Q: What does DFT (PBEsol) give for rhombohedral GaInS$_{3}$ (10$\bar{1}$0) [R32, no. 155] (3.7 Å thick)?
A: The mean nearest-neighbor separation is 2.359 Å, the slab thickness between the outermost nuclei is 2.802 Å and the shortest nearest-neighbor distance is 2.273 Å.